DFT results

formula  space group  case  theory  result  experiment
PbGe9  Imm2, orthorhombic  -  PBEsol  density of states within about 0.2 eV of the Fermi level 0.066 states/eV per atom  -
IrPtNi2Si4  Pm  +1% biaxial strain in the (100) plane  PBE  density of states within about 0.2 eV of the Fermi level 0.294 states/eV per atom; energy relative to the unstrained cell 2.248 meV/atom; mean in-plane stress, positive in tension 2.700 GPa  -
LiPtCd2  Fm-3m  -  PBE  density of states within about 0.2 eV of the Fermi level 0.332 states/eV per atom; mean Fermi velocity 10.13 10⁵ m/s  -
TaMoS2Se2  P3m1, trigonal  -  r2SCAN+rVV10  density of states within about 0.2 eV of the Fermi level 0.413 states/eV per atom  -
FeCr2Se4  C2/m, monoclinic  biaxially strained by -1.5% in the (010) plane  PBEsol  density of states within about 0.2 eV of the Fermi level 0.833 states/eV per atom  -
AuSbSn2  P-3m1, trigonal  -  PBE  density of states within about 0.2 eV of the Fermi level 0.474 states/eV per atom  -
VTaC2  P4/mmm  -  r2SCAN  density of states within about 0.2 eV of the Fermi level 0.491 states/eV per atom; mean Fermi velocity 5.356 10⁵ m/s  -
Hf2ZrTiN4  P2/m, monoclinic  -  PBEsol  density of states within about 0.2 eV of the Fermi level 0.351 states/eV per atom  -
AgNiAl3  P3m1, trigonal  -  r2SCAN  density of states within about 0.2 eV of the Fermi level 0.186 states/eV per atom  -
Ni4SiGe3  Pm, monoclinic  biaxially strained by +3% in the (010) plane  PBE  density of states within about 0.2 eV of the Fermi level 0.354 states/eV per atom; mean in-plane stress, positive in tension 2.404 GPa  -
CsCl-type NbRu  -  -  PBE  density of states within about 0.2 eV of the Fermi level 1.626 states/eV per atom; mean Fermi velocity 3.270 10⁵ m/s  -
TiWRuCu  P4mm  -  PBEsol  density of states within about 0.2 eV of the Fermi level 0.471 states/eV per atom; mean Fermi velocity 3.712 10⁵ m/s  -
Ca2N  R-3m, rhombohedral  -  r2SCAN+D3(BJ)  density of states within about 0.2 eV of the Fermi level 0.267 states/eV per atom; mean Fermi velocity 5.165 10⁵ m/s  -
TiTa3NbC5  R3m  -  PBEsol  density of states within about 0.2 eV of the Fermi level 0.302 states/eV per atom  -
HgZnSeTe  R3m  -  PBEsol  density of states within about 0.2 eV of the Fermi level 0.504 states/eV per atom; mean Fermi velocity 5.616 10⁵ m/s  -
MoReS2Se2  P-6m2, hexagonal  -0.5% [1-100] uniaxial strain  optB88-vdW  density of states within about 0.2 eV of the Fermi level 0.377 states/eV per atom  -
CdI2-type FeBr2  P-3m1, trigonal  -1% [11-20] uniaxial strain  r2SCAN+rVV10  density of states within about 0.2 eV of the Fermi level 0.799 states/eV per atom; mean Fermi velocity 1.602 10⁵ m/s; spin polarisation near the Fermi level -100 %; largest spin moment on one atom 3.575 μB  unstrained FeBr2 (CdI2 type, P-3m1): ordered moment 4.4 μB (for Fe, extrapolated to 0 K)
PdNiGe2  Pmn21, orthorhombic  biaxially strained by +2.25% in the (001) plane  PBEsol  density of states within about 0.2 eV of the Fermi level 0.289 states/eV per atom; energy relative to the unstrained cell 7.997 meV/atom; mean in-plane stress, positive in tension 4.074 GPa  -
Li3Ag  Fm-3m, cubic  biaxially strained by +0.8% in the (001) plane  PBEsol  density of states within about 0.2 eV of the Fermi level 0.373 states/eV per atom; mean Fermi velocity 7.498 10⁵ m/s; energy relative to the unstrained cell 0.064 meV/atom; mean in-plane stress, positive in tension 0.127 GPa  -
MoSiC2  P63mc, hexagonal  under 5 GPa  PBEsol  density of states within about 0.2 eV of the Fermi level 0.436 states/eV per atom  -
Ti2NbCN2  Imm2, orthorhombic  -  LDA  density of states within about 0.2 eV of the Fermi level 0.368 states/eV per atom  -
NbMoN2  P-6m2, hexagonal  under 20 GPa  PBEsol  density of states within about 0.2 eV of the Fermi level 0.345 states/eV per atom  -
HfTaNbC3  P3m1, trigonal  -1% [0001] uniaxial strain  PBEsol  density of states within about 0.2 eV of the Fermi level 0.273 states/eV per atom  -
D019 WCo3  P63/mmc, hexagonal  -  PW91  density of states within about 0.2 eV of the Fermi level 0.660 states/eV per atom; spin polarisation near the Fermi level -15.28 %; largest spin moment on one atom 0.346 μB  -